amorphous In-Zn-O with In:Zn = 5:1, Zn atom (neighbours O at 1.89, 2.02, 2.03 and 2.05 Å; nearest metal In at 2.77 Å; 1.33 Å from the defect) at an O vacancy (charge +2; the missing O was bonded to 3 In and 1 Zn; nearest metals Zn at 1.3 Å, In at 2.3 Å, In at 2.4 Å, In at 2.9 Å and Zn at 3.2 Å)
functional: HSE06 ΔSCF on r²SCAN geometries
remark: not checked against measurements; a learned potential made the glass; includes a lasting rearrangement of the glass; without the cell's charged background, about 0.2 eV higher per unit of positive charge
core-electron binding energy shift ΔCEBE of Zn 2p from the Zn mean in the defect-free film: 0.68 eV

the reaction CH3N(CH3)CHCH* → N(CH3)2* + C2H2* on Al-terminated NiAl(100)
functional: r²SCAN+rVV10//rev-vdW-DF2
remark: not checked against measurements
energy change of the surface reaction, each species adsorbed on its own: -0.40 eV

CuAu-I ordered GaInAs2 in No. 115, beryllium-silicon pair (Be(Ga)–Si(In)), In and Ga in alternate (001) planes (the real alloy is mostly random), charge 0, atom: Si with 4 As at 2.40 to 2.42 Å, part of the defect
functional: r²SCAN ΔSCF
remark: such values missed their lab check; one k-point can split like atoms by about 0.3 eV; the frozen core may make Si's shifts 10 to 20% too large
Si 2p XPS chemical shift vs. Si on the Ga site (q = +1): -0.34 eV
Si 2p BE shift due to initial-state effects, relative to the Si-on-Ga defect at q = +1: -0.33 eV
final-state contribution to the Si 2p core-level shift relative to Si on the Ga site in charge state +1: -0.01 eV

aluminium nitride, calcium-scandium pair (Ca(Al)–Sc(Al)), charge +1, spin 1, about Cs symmetry, nucleus: Al with 4 N at 1.85 to 1.91 Å, 1.91 Å from the atom with the most spin, mean of 2 alike
functional: HSE06 hybrid DFT
remark: the isotropic part lacks core polarization
a_iso(²⁷Al): -13.9 MHz
²⁷Al anisotropic hyperfine constant b (A∥ = a + 2b): 0.38 MHz

amorphous In-Ga-O with In:Ga = 1:5, In atom (bonded to 6 O; 2.69 Å from the defect) at interstitial H (charge -1; as a hydroxyl; nearest metals Ga at 2.4 Å, Ga at 2.7 Å, In at 2.7 Å, Ga at 2.8 Å and In at 3.2 Å)
functional: r2SCAN meta-GGA
remark: such values missed their lab check, which had only other elements; a learned potential made the glass; it may ionize in a larger cell; metals trap two of the electrons, and in HSE06 such forms are almost never as stable as charge +1
quadrupole coupling constant C_Q of ¹¹⁵In: 199 MHz
ηQ: 0.46

α-quartz silicon(IV) oxide, platinum in an interstitial position (Pt(i))
functional: DD-RSH-CAM
remark: a lower state may be missing; spin-orbit coupling matters here, and is left out; less sure for a partly filled d or f shell; the carriers may be the host's own; a charge may not be stable; the host's gap may be too wide; this method missed its lab check
(3+/2+) level relative to the valence band maximum: 1.19 eV

amorphous Ga-Zn-O with Ga:Zn = 1:1, Zn atom (bonded to 4 O; 3.77 Å from the defect) at an O vacancy (charge +2; the missing O was bonded to 2 Ga and 2 Zn; nearest metals Ga at 1.9 Å, Zn at 2.2 Å, Zn at 2.3 Å, Ga at 3.3 Å and Zn at 3.6 Å)
functional: HSE06 on r²SCAN geometries
remark: such values missed their lab check; a learned potential made the glass; includes a lasting rearrangement of the glass
⁶⁷Zn quadrupole coupling C_Q (eQV_zz/h): -30.6 MHz

Si(100)-(2×1), with one Br on each dimer atom, etch step (*Si)2(*SiBr)SiBr + H2O(g) → (*Si)2(*SiBr)Si(OH) + HBr(g) (H2O replacing Br), 1.18 nm² cell
functional: r²SCAN+rVV10
remark: the saddle covers only a later part of the step; the saddle may be that of another motion; so low a frequency is only rough
TS imag. freq. (lower limit): 28 cm-1

wurtzite GaN in P63mc, As on N's site next to Sc on Ga's site, charge +2, spin 1, about Cs symmetry, nucleus: As with 3 Ga at 2.39 to 2.41 Å and 1 Sc at 2.52 Å, part of the defect and with the most spin
functional: r²SCAN on HSE06 geometries
remark: the isotropic part lacks core polarization; in a test radical the isotropic part was over 25% off the all-electron value
A_iso(⁷⁵As): -21.2 MHz
⁷⁵As anisotropic HFCC (A∥ − A_iso)/2: -73.8 MHz

magnesium monoxide, lithium-vacancy pair (Li(Mg)–Va(Mg)), charge -1, spin 1, about C2v symmetry, nucleus: Li with 6 O at 2.08 to 2.24 Å, part of the defect, 2.22 Å from the atom with the most spin
functional: DD-PBE0 on HSE06 geometries
isotropic hyperfine constant a(⁷Li): -1.32 MHz
anisotropic ⁷Li hyperfine constant b (A∥ = a + 2b): -1.15 MHz
⁷Li quadrupole coupling constant (QCC): 0.04 MHz
integrated spin magnetization in the atom's Voronoi volume: -0.006 electrons

model 2 of an amorphous SiO2 film on amorphous InGaZnO4, O atom (bonded to 1 N at 1.50 Å and 2 Si at 1.71 to 1.77 Å; bonded to the added N; 1.4 Å into the amorphous SiO2 from the interface) at an O vacancy with added N (charge +1; 1.6 Å into the amorphous SiO2 from the interface) in a stack
functional: HSE06 hybrid DFT
remark: one small model of the interface
ground-state IAO charge of O: -0.54 e

Al3GaP4 in No. 215, silicon-for-gallium substitution (Si(Ga)), alloy with ordered site occupancies
functional: HSE06 + a hydrogenic model with r²SCAN's band mass
remark: this method missed its lab check
(+/0) level relative to the valence band maximum: 2.16 eV
(+/0) level's depth below the conduction band minimum: 0.15 eV

amorphous In-Ga-Zn-O (In:Ga:Zn = 1:1:4), Zn atom (bonded to 4 O; 3.58 Å from the defect) at an O vacancy (charge 0; the missing O was bonded to 1 In and 3 Zn; nearest metals Zn at 1.5 Å, Zn at 1.6 Å, Zn at 1.6 Å, In at 2.4 Å and Zn at 3.6 Å)
functional: r2SCAN meta-GGA
remark: such values missed their lab check; a learned potential made the glass
⁶⁷Zn quadrupole coupling C_Q (eQV_zz/h): -28.3 MHz
ηQ: 0.79

reaction 2 Mo(N(CH3)2)4(g) + (CH3)2NNH2(g) → Mo2N(s) + 11/2 HN(CH3)2(g) + 7/2 CH3NCH2(g)
functional: RPBE//rev-vdW-DF2
remark: this method missed its lab check, putting depositions too far uphill
ΔE_elec of reaction: -1.74 eV
ΔG_rxn (200 °C, each gas at 1 bar): -6.57 eV
ΔG_rxn (300 °C, each gas at 1 bar): -7.51 eV
ΔG_rxn (400 °C, each gas at 1 bar): -8.44 eV

Si at the Σ19 (331)[1-10] symmetric tilt grain boundary in fcc Cu, solute coverage of 0.9 nm⁻²
functional: RPBE
remark: the same calculation in r2SCAN missed its lab check
energy change on moving the solute from its most stable bulk Cu site to the most stable segregation site (negative if bound): -0.19 eV

SiF4/Si-terminated Mo3Si(110) with an F precoverage of 14.8 nm⁻², 1.35 nm² surface supercell
functional: RPBE//rev-vdW-DF2
remark: the same calculation in rev-vdW-DF2 missed its lab check on clean surfaces; the surface itself rearranges; the layer rearranges into a lower form than its reference; may include a further rebuilding of the surface
adsorption energy, with more negative values meaning stronger binding: 0.09 eV
ΔE_ads relative to the clean surface (positive = weaker adsorption): -0.01 eV